Simulation summary

compound  space group  system  theory  remark  result
orthorhombic Mg₂Al₄Si₅O₁₈  Cccm  point defect Be_{Al}, Wyckoff position 8k (0.25, 0.25, 0.25), at the defect's most favourable chemical potential limit  r2SCAN with HSE06 band edges  further charges may be stable  defect formation energy at the valence band maximum (q = 0) 1.44 eV; defect formation energy at the valence band maximum (q = -1) 3.69 eV
tetragonal Ba₃InSe₄Br  I4/mcm  point defect In_{Ba}, 8h position, fractional coordinates 0.15, 0.65, 0, optimal growth conditions for forming this defect  r2SCAN+rVV10 with HSE06 band edges  further charges may be stable  defect formation energy at the valence band maximum (q = +1) 0.10 eV; defect formation energy at the valence band maximum (q = -1) 2.05 eV